[r2SCAN] Y2Ir5P2 (space group R-3m, #166): theoretical density = 13.36 g/cm^3, E_hull (compound itself excluded from the hull) = 121 meV atom⁻¹, cohesive energy of the solid = 6.48 eV atom⁻¹, DOS at EF = 0.41 per eV per atom
[r2SCAN+rVV10] Li3AgS2 (space group Ibam, #72): theoretical density = 3.14 g/cm^3, E_hull (compound itself excluded from the hull) = 13 meV atom⁻¹, cohesive energy of the solid = 3.51 eV atom⁻¹
[r2SCAN] NbAs2 (space group C2/m): theoretical density = 7.38 g/cm^3, E_hull (compound itself excluded from the hull) = -80 meV atom⁻¹, cohesive energy of the solid = 4.67 eV atom⁻¹, DOS at EF = 0.07 per eV per atom [measured: density 7.41 g/cm³ (monoclinic)]
[r2SCAN] PrIr3B2 (space group P6/mmm): theoretical density = 14.88 g/cm^3, E_hull (compound itself excluded from the hull) = 37 meV atom⁻¹, DOS at EF = 0.37 per eV per atom
[r2SCAN] MnB (space group Cmcm): theoretical density = 6.54 g/cm^3, E_hull (compound itself excluded from the hull) = 11 meV atom⁻¹, cohesive energy of the solid = 5.17 eV atom⁻¹, DOS at EF = 0.31 per eV per atom [measured: MnB (Pnma): density 6.2 g/cm³ (288 K)]
[rev-vdW-DF2] InGeTe3 (space group R-3, #148): theoretical density = 5.94 g/cm^3, E_hull (compound itself excluded from the hull) = 11 meV atom⁻¹
[r2SCAN] Ti3Mn2In (space group P4/mmm, #123): theoretical density = 6.78 g/cm^3, cohesive energy of the solid = 3.98 eV atom⁻¹, DOS at EF = 0.39 per eV per atom
[r2SCAN] LiScTeSe (space group P3m1, #156): theoretical density = 4.19 g/cm^3, E_hull (compound itself excluded from the hull) = 51 meV atom⁻¹, cohesive energy of the solid = 4.16 eV atom⁻¹
[r2SCAN+rVV10] chalcopyrite BeGeAs2: theoretical density = 4.90 g/cm^3, E_hull (compound itself excluded from the hull) = -65 meV atom⁻¹, cohesive energy of the solid = 3.76 eV atom⁻¹
[PBEsol] SrCuBi (space group P63/mmc): theoretical density = 7.46 g/cm^3, E_hull (compound itself excluded from the hull) = 49 meV atom⁻¹, DOS at EF = 0.05 per eV per atom
[r2SCAN] Y3RuCu2 (space group P-3m1, #164): theoretical density = 6.74 g/cm^3, E_hull (compound itself excluded from the hull) = 12 meV atom⁻¹, cohesive energy of the solid = 4.69 eV atom⁻¹, DOS at EF = 0.66 per eV per atom
[r2SCAN] chalcopyrite silver thioaluminate (space group I-42d, #122): theoretical density = 3.90 g/cm^3, E_hull (compound itself excluded from the hull) = -80 meV atom⁻¹, cohesive energy of the solid = 4.00 eV atom⁻¹ [measured: density 3.94 g/cm³ (chalcopyrite)]
[r2SCAN] LaNb8O14 (space group Pbam, #55): theoretical density = 6.51 g/cm^3, E_hull (compound itself excluded from the hull) = 14 meV atom⁻¹, cohesive energy of the solid = 6.92 eV atom⁻¹, DOS at EF = 0.16 per eV per atom
[r2SCAN] Ti6CO2 (space group P-31m): theoretical density = 4.94 g/cm^3, E_hull (compound itself excluded from the hull) = 53 meV atom⁻¹, cohesive energy of the solid = 6.14 eV atom⁻¹, DOS at EF = 0.78 per eV per atom
[r2SCAN+rVV10] AgAlGeSe4 (space group I-4): theoretical density = 5.00 g/cm^3, E_hull (compound itself excluded from the hull) = -8 meV atom⁻¹, cohesive energy of the solid = 3.66 eV atom⁻¹
[r2SCAN] alpha-PbO2-type tin(IV) oxide (space group Pbcn, #60): theoretical density = 7.02 g/cm^3, E_hull (compound itself excluded from the hull) = 17 meV atom⁻¹, cohesive energy of the solid = 4.79 eV atom⁻¹ [measured: SnO2 (P42/mnm): cohesive energy 4.7714 eV per atom (standard enthalpy of atomisation at 298 K); SnO2 (cassiterite, P42/mnm): density 6.95 g/cm³ (single crystal)]